DFT results

r2SCAN meta-GGA gives an O atom (bonded to 2 In and 2 Zn; 3.65 Å from the defect) at an O vacancy holding one H (charge +1; as H on metal; the missing O was bonded to 4 Zn; nearest metals Zn at 1.9 Å, Zn at 1.9 Å, Zn at 2.4 Å, Zn at 3.1 Å and Zn at 3.2 Å) in amorphous In-Zn-O with In:Zn = 1:2 (remark: not checked against measurements; a learned potential made the glass; without the cell's charged background, about 0.2 eV higher per unit of positive charge; with the core hole its sign may differ) an initial-state O 1s binding-energy shift (relative to its element's mean in the defect-free film) of 0.12 eV and an initial-state O 1s binding-energy shift (relative to the same atom without the defect) of -0.04 eV.

r2SCAN meta-GGA gives an O atom (bonded to 2 In and 1 Ga; 3.05 Å from the defect) at an O vacancy with one H 2.3 Å away (charge +1; as H on metal; the missing O was bonded to 1 In, 1 Ga and 1 Zn; the metals nearest to the vacant site are In at 2.1 Å, Zn at 2.4 Å, Ga at 3.3 Å, In at 3.5 Å and Zn at 3.7 Å) in InGaZnO<sub>4</sub> (amorphous, low density, 5.24 g/cm³) (remark: not checked against measurements; a learned potential made the glass; includes a lasting rearrangement of the glass; without the cell's charged background, about 0.2 eV higher per unit of positive charge; with the core hole its sign may differ) an initial-state O 1s binding-energy shift (relative to its element's mean in the defect-free film) of 0.01 eV and an initial-state O 1s binding-energy shift (relative to the same atom without the defect) of 0.11 eV.

r2SCAN meta-GGA predicts that an O atom (bonded to 2 In and 1 Ga; 2.82 Å from the defect) at an O vacancy (charge +2; the missing O was bonded to 1 In and 2 Ga; nearest metals Ga at 2.2 Å, In at 2.2 Å, Ga at 2.8 Å, Zn at 3.0 Å and In at 3.1 Å) in amorphous phase of In-Ga-Zn-O with 2:3:1 cation stoichiometry (remark: not checked against measurements; a learned potential made the glass; without the cell's charged background, about 0.2 eV higher per unit of positive charge; with the core hole its sign may differ) has an initial-state O 1s binding-energy shift (relative to its element's mean in the defect-free film) of 0.41 eV and an initial-state O 1s binding-energy shift (relative to the same atom without the defect) of 0.17 eV.

r2SCAN meta-GGA predicts that an O atom (bonded to 2 In and 1 Zn; to 2 In and 2 Zn without the defect; 3.99 Å from the defect) at an O vacancy (charge +2; the missing O was bonded to 3 In and 1 Zn; nearest metals In at 2.3 Å, In at 2.3 Å, In at 2.6 Å, Zn at 2.7 Å and In at 3.3 Å) in amorphous In-Zn oxide (In:Zn = 2:1) (remark: not checked against measurements; a learned potential made the glass; includes a lasting rearrangement of the glass; without the cell's charged background, about 0.2 eV higher per unit of positive charge; with the core hole its sign may differ) has an initial-state O 1s binding-energy shift (relative to its element's mean in the defect-free film) of -0.46 eV and an initial-state O 1s binding-energy shift (relative to the same atom without the defect) of -0.37 eV.

r2SCAN meta-GGA predicts that an O atom (bonded to 3 In and 1 Zn; 2.98 Å from the defect) at an O vacancy (charge 0; the missing O was bonded to 1 In and 2 Ga; nearest metals In at 1.6 Å, Ga at 1.7 Å, Ga at 2.2 Å, Zn at 3.4 Å and Zn at 3.5 Å) in amorphous phase of In-Ga-Zn-O with 2:1:1 cation stoichiometry (remark: not checked against measurements; a learned potential made the glass; with the core hole its sign may differ) has an initial-state O 1s binding-energy shift (relative to its element's mean in the defect-free film) of 0.08 eV and an initial-state O 1s binding-energy shift (relative to the same atom without the defect) of 0.21 eV.

r2SCAN meta-GGA gives an O atom (bonded to 3 Ga; 2.73 Å from the defect) at an O vacancy (charge +2; the missing O was bonded to 3 Ga; nearest metals Ga at 1.8 Å, Ga at 2.3 Å, Ga at 2.4 Å, Ga at 2.5 Å and In at 3.5 Å) in amorphous In-Ga oxide (In:Ga = 1:5) (remark: not checked against measurements; a learned potential made the glass; without the cell's charged background, about 0.2 eV higher per unit of positive charge; with the core hole its sign may differ) an initial-state O 1s binding-energy shift (relative to its element's mean in the defect-free film) of 0.58 eV and an initial-state O 1s binding-energy shift (relative to the same atom without the defect) of 0.34 eV.

r2SCAN meta-GGA gives an O atom (bonded to 2 Ga and 1 Zn; 3.04 Å from the defect) at interstitial H (charge -1; as H on metal; nearest metals Zn at 1.6 Å, Zn at 1.8 Å, Ga at 3.1 Å, Ga at 3.2 Å and Zn at 3.3 Å) in amorphous Ga-Zn-O with Ga:Zn = 1:1 (remark: not checked against measurements; a learned potential made the glass; usually not the lowest form at this charge; without the cell's charged background, about 0.2 eV higher per unit of positive charge; with the core hole its sign may differ) an initial-state O 1s binding-energy shift (relative to its element's mean in the defect-free film) of -0.46 eV and an initial-state O 1s binding-energy shift (relative to the same atom without the defect) of -0.09 eV.

r2SCAN meta-GGA gives an O atom (bonded to 4 In; 2.97 Å from the defect) at interstitial H (charge -1; as a hydroxyl; nearest metals In at 2.5 Å, In at 2.5 Å, Ga at 2.5 Å, Ga at 2.6 Å and In at 2.6 Å) in amorphous In-Ga-O with In:Ga = 1:2 (remark: not checked against measurements; a learned potential made the glass; metals trap two of the electrons, and in HSE06 such forms are almost never as stable as charge +1; without the cell's charged background, about 0.2 eV higher per unit of positive charge; with the core hole its sign may differ) an initial-state O 1s binding-energy shift (relative to its element's mean in the defect-free film) of -0.04 eV and an initial-state O 1s binding-energy shift (relative to the same atom without the defect) of -0.14 eV.

r2SCAN meta-GGA predicts that an O atom (bonded to 2 In and 1 Ga; 3.22 Å from the defect) at an O vacancy with one H 2.6 Å away (charge -1; as H on metal; the missing O was bonded to 1 In and 2 Ga; the metals nearest to the vacant site are Ga at 1.4 Å, In at 1.9 Å, Ga at 2.1 Å, Zn at 3.1 Å and Ga at 3.4 Å) in amorphous phase of In-Ga-Zn-O with 1:4:1 cation stoichiometry (remark: not checked against measurements; a learned potential made the glass; metals trap two of the electrons, and in HSE06 such forms are almost never as stable as charge +1; without the cell's charged background, about 0.2 eV higher per unit of positive charge; with the core hole its sign may differ) has an initial-state O 1s binding-energy shift (relative to its element's mean in the defect-free film) of -0.22 eV and an initial-state O 1s binding-energy shift (relative to the same atom without the defect) of -0.04 eV.

r2SCAN meta-GGA predicts that an O atom (bonded to 4 In; 3.87 Å from the defect) at interstitial H (charge -1; as a hydroxyl; nearest metals In at 2.6 Å, In at 2.7 Å, In at 2.7 Å, In at 2.7 Å and In at 2.7 Å) in amorphous phase of In-Ga-Zn-O with 4:1:1 cation stoichiometry (remark: not checked against measurements; a learned potential made the glass; the structure isn't a minimum in HSE06; it may ionize in a larger cell; metals trap two of the electrons, and in HSE06 such forms are almost never as stable as charge +1; without the cell's charged background, about 0.2 eV higher per unit of positive charge; with the core hole its sign may differ) has an initial-state O 1s binding-energy shift (relative to its element's mean in the defect-free film) of 0.17 eV and an initial-state O 1s binding-energy shift (relative to the same atom without the defect) of 0.22 eV.

r2SCAN meta-GGA predicts that an O atom (bonded to 3 Ga; 3.24 Å from the defect) at interstitial H (charge -1; as a hydroxyl; nearest metals Ga at 2.5 Å, Ga at 2.7 Å, Ga at 3.1 Å, Ga at 3.3 Å and Ga at 3.3 Å) in amorphous Ga-Zn-O with Ga:Zn = 2:1 (remark: not checked against measurements; a learned potential made the glass; metals trap two of the electrons; includes a lasting rearrangement of the glass; without the cell's charged background, about 0.2 eV higher per unit of positive charge; with the core hole its sign may differ) has an initial-state O 1s binding-energy shift (relative to its element's mean in the defect-free film) of -0.10 eV and an initial-state O 1s binding-energy shift (relative to the same atom without the defect) of -0.35 eV.

r2SCAN meta-GGA predicts that an O atom (bonded to 3 Ga; 2.57 Å from the defect) at an O vacancy holding one H (charge -1; as H on metal; the missing O was bonded to 2 Ga and 1 Zn; nearest metals Ga at 1.4 Å, Ga at 1.8 Å, Zn at 2.8 Å, Ga at 3.2 Å and Ga at 3.3 Å) in amorphous Ga-Zn-O with Ga:Zn = 5:1 (remark: not checked against measurements; a learned potential made the glass; metals trap two of the electrons; without the cell's charged background, about 0.2 eV higher per unit of positive charge; with the core hole its sign may differ) has an initial-state O 1s binding-energy shift (relative to its element's mean in the defect-free film) of -0.21 eV and an initial-state O 1s binding-energy shift (relative to the same atom without the defect) of -0.54 eV.

r2SCAN meta-GGA gives an O atom (bonded to 2 In and 2 Zn; 3.79 Å from the defect) at an O vacancy holding one H (charge +1; as H on metal; the missing O was bonded to 3 In and 1 Zn; nearest metals In at 2.0 Å, Zn at 2.3 Å, In at 2.4 Å, In at 2.5 Å and Zn at 2.8 Å) in amorphous phase of In-Ga-Zn-O with 2:1:3 cation stoichiometry (remark: not checked against measurements; a learned potential made the glass; without the cell's charged background, about 0.2 eV higher per unit of positive charge; with the core hole its sign may differ) an initial-state O 1s binding-energy shift (relative to its element's mean in the defect-free film) of -0.25 eV and an initial-state O 1s binding-energy shift (relative to the same atom without the defect) of 0.07 eV.

r2SCAN meta-GGA predicts that an O atom (bonded to 3 In and 1 Zn; to 4 In without the defect; 2.80 Å from the defect) at an O vacancy (charge +2; the missing O was bonded to 1 In and 2 Zn; nearest metals In at 2.2 Å, Zn at 2.3 Å, Zn at 2.5 Å, In at 3.2 Å and In at 3.7 Å) in amorphous In-Zn oxide (In:Zn = 5:1) (remark: not checked against measurements; a learned potential made the glass; without the cell's charged background, about 0.2 eV higher per unit of positive charge; with the core hole its sign may differ) has an initial-state O 1s binding-energy shift (relative to its element's mean in the defect-free film) of -0.21 eV and an initial-state O 1s binding-energy shift (relative to the same atom without the defect) of -0.03 eV.

r2SCAN meta-GGA gives an O atom (bonded to 2 In and 2 Zn; 3.36 Å from the defect) at an O vacancy (charge +2; the missing O was bonded to 1 In and 2 Zn; nearest metals Zn at 1.9 Å, Zn at 2.2 Å, Zn at 2.6 Å, In at 3.0 Å and In at 3.4 Å) in amorphous phase of In-Ga-Zn-O with 1:1:4 cation stoichiometry (remark: not checked against measurements; a learned potential made the glass; without the cell's charged background, about 0.2 eV higher per unit of positive charge; with the core hole its sign may differ) an initial-state O 1s binding-energy shift (relative to its element's mean in the defect-free film) of 0.35 eV and an initial-state O 1s binding-energy shift (relative to the same atom without the defect) of -0.08 eV.

r2SCAN meta-GGA predicts that an O atom (bonded to 1 In, 1 Ga and 1 Zn; 2.15 Å from the defect) at interstitial H (charge +1; as a hydroxyl; nearest metals Zn at 2.4 Å, In at 2.5 Å, Zn at 2.7 Å, In at 2.8 Å and Ga at 2.8 Å) in amorphous phase of In-Ga-Zn-O with 3:1:2 cation stoichiometry (remark: not checked against measurements; a learned potential made the glass; without the cell's charged background, about 0.2 eV higher per unit of positive charge; with the core hole its sign may differ) has an initial-state O 1s binding-energy shift (relative to its element's mean in the defect-free film) of 0.40 eV and an initial-state O 1s binding-energy shift (relative to the same atom without the defect) of 0.25 eV.

r2SCAN meta-GGA predicts that an O atom (bonded to 3 Ga; 3.48 Å from the defect) at interstitial H (charge -1; as a hydroxyl; nearest metals Ga at 2.5 Å, Ga at 2.5 Å, Ga at 2.8 Å, Ga at 2.9 Å and Ga at 3.1 Å) in amorphous form of Ga<sub>2</sub>O<sub>3</sub> (remark: not checked against measurements; a learned potential made the glass; metals trap two of the electrons; without the cell's charged background, about 0.2 eV higher per unit of positive charge; with the core hole its sign may differ) has an initial-state O 1s binding-energy shift (relative to its element's mean in the defect-free film) of -0.86 eV and an initial-state O 1s binding-energy shift (relative to the same atom without the defect) of -0.12 eV.

r2SCAN meta-GGA gives an O atom (bonded to 2 Ga and 1 Zn; 2.78 Å from the defect) at an O vacancy with one H 3.6 Å away (charge -1; as H on metal; the missing O was bonded to 1 Ga and 3 Zn; the metals nearest to the vacant site are Zn at 1.2 Å, Ga at 1.6 Å, Zn at 2.4 Å, Ga at 3.0 Å and Ga at 3.5 Å) in amorphous phase of In-Ga-Zn-O with 1:3:2 cation stoichiometry (remark: not checked against measurements; a learned potential made the glass; metals trap two of the electrons, and in HSE06 such forms are almost never as stable as charge +1; without the cell's charged background, about 0.2 eV higher per unit of positive charge; with the core hole its sign may differ) an initial-state O 1s binding-energy shift (relative to its element's mean in the defect-free film) of -0.50 eV and an initial-state O 1s binding-energy shift (relative to the same atom without the defect) of -0.54 eV.

r2SCAN meta-GGA predicts that an O atom (bonded to 1 In and 3 Zn; 2.74 Å from the defect) at an O vacancy with one H 2.3 Å away (charge -1; as H on metal; the missing O was bonded to 1 In and 4 Zn; the metals nearest to the vacant site are Zn at 1.5 Å, Zn at 1.7 Å, Zn at 2.0 Å, Zn at 2.4 Å and In at 2.4 Å) in amorphous In-Zn-O with In:Zn = 1:5 (remark: not checked against measurements; a learned potential made the glass; it may ionize in a larger cell; metals trap two of the electrons, and in HSE06 such forms are almost never as stable as charge +1; without the cell's charged background, about 0.2 eV higher per unit of positive charge; with the core hole its sign may differ) has an initial-state O 1s binding-energy shift (relative to its element's mean in the defect-free film) of 0.08 eV and an initial-state O 1s binding-energy shift (relative to the same atom without the defect) of -0.12 eV.

r2SCAN meta-GGA gives an O atom (bonded to 1 In, 1 Ga and 2 Zn; 3.99 Å from the defect) at interstitial H (charge -1; as a hydroxyl; nearest metals Zn at 2.2 Å, Zn at 2.4 Å, In at 2.5 Å, Zn at 2.7 Å and In at 2.7 Å) in amorphous In-Ga-Zn oxide (In:Ga:Zn = 5:1:6) (remark: not checked against measurements; a learned potential made the glass; it may ionize in a larger cell; metals trap two of the electrons, and in HSE06 such forms are almost never as stable as charge +1; without the cell's charged background, about 0.2 eV higher per unit of positive charge; with the core hole its sign may differ) an initial-state O 1s binding-energy shift (relative to its element's mean in the defect-free film) of -0.12 eV and an initial-state O 1s binding-energy shift (relative to the same atom without the defect) of 0.01 eV.

r2SCAN meta-GGA gives an O atom (bonded to 4 In; 3.57 Å from the defect) at an O vacancy holding one H (charge +1; as H on metal; the missing O was bonded to 4 In; nearest metals In at 2.0 Å, In at 2.5 Å, In at 2.6 Å, In at 3.4 Å and In at 4.2 Å) in amorphous phase of In-Ga-Zn-O with 10:1:1 cation stoichiometry (remark: not checked against measurements; a learned potential made the glass; without the cell's charged background, about 0.2 eV higher per unit of positive charge; with the core hole its sign may differ) an initial-state O 1s binding-energy shift (relative to its element's mean in the defect-free film) of 0.53 eV and an initial-state O 1s binding-energy shift (relative to the same atom without the defect) of 0.05 eV.

r2SCAN meta-GGA predicts that an O atom (bonded to 1 In, 2 Ga and 1 Zn; 3.26 Å from the defect) at an O vacancy (charge +2; the missing O was bonded to 2 In, 1 Ga and 1 Zn; nearest metals In at 2.4 Å, In at 2.5 Å, Ga at 2.6 Å, Zn at 2.9 Å and Zn at 3.0 Å) in amorphous In-Ga-Zn oxide (In:Ga:Zn = 3:2:1) (remark: not checked against measurements; a learned potential made the glass; without the cell's charged background, about 0.2 eV higher per unit of positive charge; with the core hole its sign may differ) has an initial-state O 1s binding-energy shift (relative to its element's mean in the defect-free film) of 0.04 eV and an initial-state O 1s binding-energy shift (relative to the same atom without the defect) of -0.13 eV.

r2SCAN meta-GGA predicts that an O atom (bonded to 1 Ga and 3 Zn; 3.88 Å from the defect) at interstitial H (charge -1; as H on metal; nearest metals Zn at 1.7 Å, Zn at 1.8 Å, Zn at 1.9 Å, Zn at 2.6 Å and Zn at 3.3 Å) in amorphous Ga-Zn-O with Ga:Zn = 1:2 (remark: not checked against measurements; a learned potential made the glass; usually not the lowest form at this charge; without the cell's charged background, about 0.2 eV higher per unit of positive charge; with the core hole its sign may differ) has an initial-state O 1s binding-energy shift (relative to its element's mean in the defect-free film) of 0.44 eV and an initial-state O 1s binding-energy shift (relative to the same atom without the defect) of 0.02 eV.

r2SCAN meta-GGA predicts that an O atom (bonded to 1 Ga and 3 Zn; 3.55 Å from the defect) at two interstitial H from a split H2 (charge 0; as one H on metal and a hydroxyl; the metals nearest to either H are Zn at 1.6 Å, Zn at 2.5 Å, In at 2.6 Å, In at 2.6 Å and In at 2.8 Å) in amorphous phase of In-Ga-Zn-O with 1:1:2 cation stoichiometry (remark: not checked against measurements; a learned potential made the glass; with the core hole its sign may differ) has an initial-state O 1s binding-energy shift (relative to its element's mean in the defect-free film) of 0.42 eV and an initial-state O 1s binding-energy shift (relative to the same atom without the defect) of -0.03 eV.